Computed values

DFT (PBEsol) predicts that tetragonal Gd$_2$HfN$_2$S$_2$ in I4/mmm has a magnetization M of 2.00 Bohr magnetons per atom. HSE06 hybrid DFT predicts that monoclinic Ag$_5$Se$_2$Cl in C2/m has a computed E$_g$ (direct) of 2.373 eV and a hole eff. mass (directional harmonic avg.) of 0.825 m₀. r2SCAN+D3(BJ) gives CCl3F3Ge in C2/m (remark: doubtful) a CBM effective mass of 2.37 m₀. rev-vdW-DF2 predicts that trigonal HfSnPtS$_6$ (hafnium tin platinum sulfide) in P$\bar{3}$1c has an atomic volume of 22.1 Å³ per atom. SevenNet-l3i5+D3(BJ) (machine-learned potential) predicts that BeFeSi in I4mm has a compression modulus of 178 GPa. DSH gives Rb2CaSe2O8 in R-3m (-2.25% biaxial strain in the (0001) plane) a computed VBM–CBM gap of 8.63 eV. DFT (PBEsol) gives monoclinic BaPb$_2$Ag$_3$O$_6$ (barium lead silver oxide) in C2/m a lowest zone-center optical phonon frequency (negative if imaginary) of -82.31 cm⁻¹. HSE06 hybrid DFT predicts that monoclinic Mg$_2$CdZnS$_4$ (magnesium cadmium zinc sulfide) in Cm (at 1.5 GPa) has a computed VBM–CBM gap of 3.33 eV. MN12-SX predicts that trigonal intermetallic Hf$_2$Ni$_3$CuAl$_2$ in P3m1 has a computed VBM–CBM gap of 0.00 eV. PET-OMat-S (machine-learned potential) gives tetragonal SrCu$_2$O$_2$ (strontium copper oxide) in I4$_1$/amd (-1% biaxial strain in the (001) plane) an E(ε) − E(0) of 0.839 meV per atom and a mean in-plane stress σ$_∥$ (positive = tensile) of -0.905 GPa. TASK gives post-perovskite MgGeO3 in Cmcm (-0.5% biaxial strain in the (001) plane) a CBM effective mass of 0.37 m₀. r2SCAN meta-GGA predicts that rhombohedral Zn$_2$BiSbO$_6$ in R$\bar{3}$ has an atomic volume of 13.2 Å³ per atom.